Simulation summary

With r2SCAN+rVV10, we obtain for TaNbS (P4mm) a density of 9.94 g/cc, an energy relative to the most stable decomposition products of 45 meV/atom, an atomization energy per atom of 6.81 eV atom⁻¹ and an electronic DOS g(E_F) of 0.63 per eV per atom.